formula	space group	functional	result
Ga4Pd4Zr3	Immm, #71	r²SCAN	average QTAIM charge of Zr 1.52 e; average QTAIM charge of Pd -1.07 e; average QTAIM charge of Ga -0.08 e
SnGa2Ir	Cmcm, #63	r²SCAN	bare plasma frequency ωpl 4.29 eV; rms band velocity at the Fermi level 6.57 ×10⁵ m/s; interconnect figure of merit ρλ 18.5 ×10⁻¹⁶ Ω m²; lowest Drude plasma frequency 3.70 eV; largest principal plasma frequency 5.22 eV; product of bulk resistivity and mean free path (ρ0λ) along the optimal axis 13.4 ×10⁻¹⁶ Ω m²
ZrPdAg	I4mm	r²SCAN	K0 143 GPa
Sn2Hf2Sc	P4/mbm, #127	r²SCAN	ρλ product along the least favorable axis 27.4 ×10⁻¹⁶ Ω m²; degree of spin polarization of the current 26 %